According to r2SCAN on PBEsol geometries, a random distribution of interstitial oxygen in Ni₂Al₃ [P3̄m1] (3.0 per 100 lattice sites, begun near sites of Ni, with those atoms pushed between the sites instead) (remark: not fully relaxed) has a change in energy per interstitial (if begun instead on the site that a learned potential chose) of 0.75 eV and a change in energy per interstitial (if begun instead on the site that a DFT search chose) of 0.75 eV.